Computed values

RPBE//rev-vdW-DF2 predicts that AlH(CH3)* → AlH* + CH3* on Al/Ni-terminated NiAl(110) (remark: this method puts whole depositions too far uphill) has a Δ_rE for separately adsorbed species of 1.09 eV.
transition-state theory on optB88-vdW//r2SCAN+rVV10 gives the reaction Hf(NEtMe)4 → C12H31HfN4* + H* (by C-H scission; Hf(NEtMe)4 = tetrakis(ethylmethylamido)hafnium) at a full inhibitor layer of acetylacetone (enol) (bound by Hacac → C5H7O2* + ½ H2; 2.7 per nm²) on clean tungsten (110) surface (10 Pa gas pressure, 1.48 nm² cell) (remark: not checked against measurements; with estimated vibrations) an E_a(from adsorbed state, 250 °C) in the Arrhenius rate law of 2.00 eV, a decadic logarithm of the rate coefficient in s⁻¹ for reaction out of the adsorbed state at 250 °C of -9.9 and a log10 of the reaction probability per surface collision at 250 °C of -20.9.
DFT-HSE06 predicts that a defect pair of a N-site vacancy and Ti substituting for Si in beta-Si3N4 (charge -2, spin 1/2, on the N site with 3 Si at a mean 1.74 Å, about Cs symmetry, nucleus: Si with 4 N at 1.67 to 1.75 Å, 2.99 Å from the atom with the most spin, mean of 2 alike) has an atomic spin population (Voronoi partitioning) of 0.003 electrons, a net s-electron spin within the atom's projector augmented-wave sphere of 0.001 electrons and a spin-up minus spin-down p occupation in the atom's PAW sphere of 0.002 electrons.
ωB97X-D3(BJ) gives the transition state of the gas-phase protolysis Rh(acac)3 + HI → Rh(acac)2I + Hacac (singlet path; Hacac: acetylacetone (enol), acac: acetylacetonate) an interatomic distance R(Rh-O) of the cleaving bond of 2.08 Å, a MBO(Rh–O) for the breaking bond of 0.53, an interatomic distance R(H-I) of the cleaving bond of 2.22 Å, a MBO(H–I) for the breaking bond of 0.25, a d(Rh–I) of the forming bond of 3.46 Å and a Mayer's bond order for the nascent rhodium-iodine bond of 0.29.
r2SCAN+rVV10 predicts that one Kr atom in hydrogenated amorphous silicon carbonitride (SiCN:H) with 21% H (modelled as Si46N32C26H28) (at one cell's lowest site, centred 1.69 Å from the nearest atom of the undisturbed glass, closest contact Kr to H 2.55 Å, at rest) (remark: the glass is a bond-switching model; bonds of the glass change; counted from a lower form of the glass) has a highest harmonic eigenfrequency of the guest with the glass immobilised of 80 1/cm, an ω_harm of the guest (2nd highest mode, fixed host) of 60 1/cm and a 3rd highest harmonic vibrational wavenumber of the guest in the rigid glass of 30 1/cm.
r2SCAN with semicore states gives an O atom (bonded to 2 In and 1 Zn at 1.92 to 2.13 Å) in underdense amorphous InGaZnO4 of density 4.75 g/cm³ (pristine structure from quench run 7) (remark: such values missed their lab check; a learned potential made the glass) a ¹⁷O quadrupole coupling C_Q (eQV_zz/h) of -5.08 MHz.
DFT-r2SCAN gives a Zn atom (bonded to 4 O; 3.92 Å from the defect) at interstitial H (charge -1; as H on metal; nearest metals In at 1.8 Å, In at 2.1 Å, Ga at 2.9 Å, In at 3.6 Å and In at 3.7 Å) in amorphous InGaZnO_x (In/Ga/Zn molar ratio 10/1/1) (remark: not checked against measurements; a learned potential made the glass; usually not the lowest form at this charge; without the cell's charged background, about 0.2 eV higher per unit of positive charge; with the core hole its sign may differ) an initial-state zinc 1s core-electron binding energy minus its mean value in the film without defects of -0.04 eV and an initial-state zinc 1s core-electron binding energy minus that of the same atom without the defect of -0.04 eV.
r2SCAN+rVV10 gives SiCl4 on α-quartz SiO2(0001) with 9.7 F per nm² (intact molecule, surface coverage 0.70 nm^-2) a net QTAIM charge of the adsorbate of 0.03 e and a vacuum level shift ΔE_vac due to adsorption of -0.05 eV.
transition-state theory on ωB97M-V//r2SCAN+rVV10 predicts that the reaction OH* + aniline → NHPh* + H2O on hydroxylated monoclinic ZrO2(-111), with 4.5 bridging OH per nm² (1.33 nm² cell, gas at 10 Pa) (remark: r2SCAN+rVV10 missed its lab check on sticking probabilities; includes a rearrangement of the surface) has a log10(r_net / s⁻¹) per site at 150 °C, competing reactions neglected of -1.8, a log10(r_net / s⁻¹) per site at 250 °C, competing reactions neglected of 1.7, a log10(r_net / s⁻¹) per site at 350 °C, competing reactions neglected of 3.3 and a log10(r_net / s⁻¹) per site at 450 °C, competing reactions neglected of 3.3.
PBEsol in Quantum ESPRESSO on r2SCAN+rVV10 geometries gives (0001)-oriented wurtzite GaN between short-circuited titanium-terminated TiN(111) electrodes (8-cation-layer monodomain film, abrupt interfaces, NaCl-type TiN strained to match) (remark: not checked against measurements; the electrode is strained by up to 6.6%; carriers spilled into the film in r2SCAN+rVV10, so barriers and fields reflect a pinned band edge, not the interface) an electric field across the film thickness (negative when opposing the polarisation) of 3.1 MV/cm.
rev-vdW-DF2 predicts that a 5-layer stack of BN in Ab Ca Bc Ab Ba stacking (atomic planes listed from the bottom, A/B/C for anions and a/b/c for cations) (remark: not checked against measurements) has a vacuum-aligned VBM (upper-side vacuum) of -6.040 eV and an E_CBM − E_vac (top side) of -2.021 eV.
LAK on r2SCAN geometries predicts that an H atom (neighbours Zn at 1.64 Å (which has 2 O), Zn at 1.71 Å (4 O); nearest O at 2.57 and 2.82 Å) at an O vacancy holding one H (charge -1; as H on metal; the missing O was bonded to 4 Zn; nearest metals Zn at 1.1 Å, Zn at 1.6 Å, Zn at 2.2 Å, Zn at 3.2 Å and Zn at 3.3 Å) in amorphous InGaZnO_x (In/Ga/Zn molar ratio 1/1/4) (remark: such values missed their lab check, which had only other elements; a learned potential made the glass; metals trap two of the electrons, and in HSE06 such forms are almost never as stable as charge +1; includes a lasting rearrangement of the glass) has a NQCC C_Q for ²H of 0.067 MHz and a η_Q of 0.38.